[TaO(OH)3(H2O)2](aq) + C5H2F6O2 ⇌ [Ta(C5HF6O2)(OH)4](aq) + 2 H2O (ligand, in any protonation state: hexafluoroacetylacetonate) was studied in ωB97M-V/SMD//B3LYP-D4 with 12 explicit outer waters (remark: not checked against measurements, and ωB97M-V/SMD's mean absolute error on binding constants is 1.8 log units), where its log10 of the equilibrium constant at 25 °C equals 7.8 and its standard Gibbs energy of reaction at 25 °C equals -44.3 kJ/mol.

the substitution step from [CrO2(O2)(OH)]⁻ to [CrO(O2)2(OH)]⁻ in water (H2O2 consumed, H2O released) (ligand, in any protonation state: peroxide) was studied in r2SCAN-D4/SMD//B3LYP-D4 with 12 explicit outer waters (remark: not checked against measurements, and ωB97M-V/SMD's mean absolute error on binding constants is 1.8 log units), where its log10 of the equilibrium constant at 25 °C equals 5.6.

Within ωB97M-V/SMD//B3LYP-D4 with no outer waters and a literature proton hydration energy, the aqueous equilibrium [TiO(OH)4]²⁻ + Cl⁻ + H⁺ ⇌ [TiO2Cl(OH)]²⁻ + 2 H2O (remark: not checked against measurements, and ωB97M-V/SMD's mean absolute error on binding constants is 8.1 log units) is found to have a log10 of the equilibrium constant at 25 °C of 8.1 and a standard Gibbs energy of reaction at 25 °C of -46.1 kJ/mol.

the substitution step from [TeO(HO2)(OH)4]⁻ to [TeO(HO2)2(OH)3]⁻ in water (H2O2 consumed, H2O released) (ligand, in any protonation state: peroxide) was studied in r2SCAN-D4/SMD//B3LYP-D4 with 12 explicit outer waters (remark: not checked against measurements, and ωB97M-V/SMD's mean absolute error on binding constants is 1.8 log units), where its log10 of the equilibrium constant at 25 °C equals 2.6.